DFT results

HISS predicts that V_O in amorphous Ga-Zn-O (Ga:Zn = 1:5 at. ratio) (structure 2, 150 atoms per cell, EF = EC, μ = ½E(O2)) (remark: a learned potential made the glass; not checked against measurements) has an E_f at the most stable site (q = +2) of 3.71 eV.